First-principles data

Compound  Theory  Remark  Result
substitutional Mn–S vacancy complex, with Mn at the W site, in freestanding monolayer 2H-WS$_2$  rev-vdW-DF2  its spin or shape changed in this method; not checked against measurements  formation energy when neutral (from α-Mn, bcc W and α-S) 3.84 eV
free-standing single layer of 1T-HfSe$_2$ with one adsorbed selenium atom  HSE06 hybrid DFT  depends on the cell's size; not checked against measurements  formation energy when neutral (from solid Se) 0.91 eV; formation energy when neutral (Hf-rich) 3.24 eV; formation energy when neutral (Se-rich) 0.91 eV
freestanding 2H-phase MoS$_2$ monolayer with one S atom replaced by Mo under 4% in-plane biaxial tension  r²SCAN+rVV10  not checked against measurements  formation energy when neutral (from bcc Mo and α-S) 5.16 eV; formation energy when neutral (Mo-rich) 3.85 eV; formation energy when neutral (S-rich) 7.79 eV
substitutional C at the B site with an adjacent H adatom in a freestanding h-BN monolayer  HSE06 hybrid DFT  not checked against measurements  formation energy when neutral (from graphite, H2 gas and α-B) 3.12 eV
vacancy of S in free-standing monolayer PdS2 (pentagonal)  HSE06 hybrid DFT  a hybrid suits the metal reservoir poorly; not checked against measurements  formation energy when neutral (from α-S) 2.28 eV; formation energy when neutral (S-rich) 2.28 eV; formation energy when neutral (Pd-rich) 1.64 eV
Cl on S's site in free-standing monolayer 1T-HfS2  rev-vdW-DF2  depends on the cell's size; not checked against measurements  formation energy when neutral (from Cl2 gas and α-S) -0.35 eV
single Cu atom adsorbed on a suspended 2H-WSe$_2$ monolayer  HSE06 hybrid DFT  not checked against measurements  formation energy when neutral (from fcc Cu) 2.51 eV
C-for-S substitution in a freestanding 1T-phase PtS$_2$ monolayer  rev-vdW-DF2  not checked against measurements  formation energy when neutral (from graphite and α-S) 3.60 eV
Sb on Sn's site in free-standing monolayer 1T-SnS2  HSE06 hybrid DFT  not checked against measurements  formation energy when neutral (from solid Sb and α-Sn) 1.28 eV
single O atom adsorbed on a free-standing β-arsenene monolayer  rev-vdW-DF2  depends on the cell's size; not checked against measurements  formation energy when neutral (from O2 gas) -1.30 eV
Cl-for-Se substitution in a freestanding 2H-phase MoSe$_2$ monolayer  r²SCAN+rVV10  not checked against measurements  formation energy when neutral (from Cl2 gas and solid Se) 0.68 eV
F on Se's site in free-standing monolayer 1T-SnSe2  r²SCAN+rVV10  depends on the cell's size; not checked against measurements  formation energy when neutral (from F2 gas and solid Se) -2.47 eV
Y substituting for Pd in freestanding pentagonal-structured monolayer PdSe$_2$  r²SCAN+rVV10  a lower bound, as the guest's own compounds aren't counted; not checked against measurements  formation energy when neutral (Se-rich, with Y from hcp Y) -2.68 eV; formation energy when neutral (Pd-rich, with Y from hcp Y) -2.17 eV
free-standing InSe monolayer with Au at the Se site  HSE06 hybrid DFT  a lower bound, as the guest's own compounds aren't counted; not checked against measurements  formation energy when neutral (In-rich, with Au from fcc Au) 1.60 eV; formation energy when neutral (Se-rich, with Au from fcc Au) 2.89 eV
a vacancy of Mo in free-standing monolayer MoSSe (Janus 2H)  r²SCAN+rVV10  not checked against measurements  formation energy when neutral (from bcc Mo) 6.64 eV
H-for-Se substitution in a freestanding 1T-phase ZrSe$_2$ monolayer  rev-vdW-DF2  depends on the cell's size; a lower bound, as the guest's own compounds aren't counted; not checked against measurements  formation energy when neutral (Zr-rich, with H from H2 gas) -0.17 eV; formation energy when neutral (Se-rich, with H from H2 gas) 1.78 eV